Crystal; Symmetry; System; Theory; Remark; Formation energy [eV]
Sb₂SSeTe; R3m; neutral selenium antisite on the antimony site (Se_Sb) (6-fold site), 35-atom cell, from the pure elements; PBE+D3; doubtful: it includes the strain energy of another functional's geometry; 1.49
1T-HfSe₂; -; neutral missing selenium atom (v_Se), under +0.8% of biaxial strain in the (0001) plane, 27-atom cell, Hf-rich; PBE+D3(BJ); doubtful; 1.36
MoTaTe₄; P6̄m2; neutral missing tantalum atom (v_Ta), 24-atom cell, from the pure elements; r2SCAN+rVV10; doubtful: it includes the strain energy of another functional's geometry; 2.15
TaCrS₄; P6̄m2; neutral missing chromium atom (v_Cr), 24-atom cell, from the pure elements; rev-vdW-DF2; doubtful: the cell, or its vacuum, may be too small for this result; 4.58
CdHgTe2; P3m1; neutral Te-on-Cd antisite, 36-atom cell, from the pure elements; r2SCAN; -; 2.44
FeSbO₄; Cmmm; neutral missing oxygen atom (v_O) (next to 2 Fe and 1 Sb), 24-atom cell, from the pure elements; r2SCAN; doubtful: it includes the strain energy of another functional's geometry; 3.46
GaInN₂; P3m1; neutral missing nitrogen atom (v_N) (next to 1 Ga and 3 In), 36-atom cell, from the pure elements; PBEsol; -; 1.52
Si₂CGe; P3m1; neutral missing silicon atom (v_Si) (site 1 of 6), 36-atom cell, from the pure elements; PBE; doubtful; -1.67
SnPb; F4̄3m; neutral missing tin atom (v_Sn), 32-atom cell, Pb-rich; RPBE; -; 1.29
GeSi₇; P1; neutral germanium antisite on the silicon site (Ge_Si) (site 3 of 7), 32-atom cell, Ge-rich; PBE; doubtful: it includes the strain energy of another functional's geometry; 0.12
CdAg₃; P6₃/mmc; neutral silver antisite on the cadmium site (Ag_Cd), 24-atom cell, Ag-rich; LDA; doubtful: it includes the strain energy of another functional's geometry; 0.17
δ-AuSn; P63/mmc; neutral Sn vacancy, 32-atom cell, Au-rich; r2SCAN+rVV10; doubtful: it includes the strain energy of another functional's geometry; 1.33
NbRuO₄; Cmmm; neutral missing oxygen atom (v_O) (next to 1 Nb and 2 Ru), 24-atom cell, from the pure elements; r2SCAN; -; 4.29
Mo₃TiN₄; P6̄m2; neutral missing titanium atom (v_Ti), under +1.5% of biaxial strain in the (0001) plane, 32-atom cell, from the pure elements; MACE-MPA-0 (machine-learned potential); -; 2.97
GaIn₄ScN₆; C2/m; neutral missing nitrogen atom (v_N) (next to 1 Ga, 3 In and 2 Sc), 24-atom cell, from the pure elements; PBEsol; -; 2.06
Sr₂CsAsCl₂; P6̄m2; neutral strontium antisite on the cesium site (Sr_Cs), 24-atom cell, from the pure elements; MACE-MPA-0 (machine-learned potential); -; 0.84